According to r²SCAN, BaSe2S (P-42_1m) (uniaxial strain ε = -1% along [100]) has a mean atomic volume of 28.1 Å3/atom.

According to PET-OMat-S (machine-learned potential), ScPt6Cu (P4/mmm) has a mean atomic volume of 15.4 Å3/atom.

At the HSE level, Ga2Sb2TeS3Se2 (P1) shows a mean atomic volume of 30.0 Å3/atom.

At the rVV10 level, Ti2ZrS4Se2 (P3m1) (-1% biaxial strain in the (0001) plane) shows a mean atomic volume of 21.4 Å3/atom.

According to HSE, ordered Al0.5Ga0.5 (R-3m) has a mean atomic volume of 17.1 Å3/atom.

At the GGA-PBEsol level, SrTiSb (I4/mmm) (-0.5% biaxial strain in the (110) plane) shows a mean atomic volume of 26.5 Å3/atom.

According to GGA-PBEsol, Sr3ZnIn2 (P4/mmm) has a mean atomic volume of 30.7 Å3/atom.

At the HSE12 level, TbY2AuZn2 (P-3m1) shows a mean atomic volume of 23.3 Å3/atom.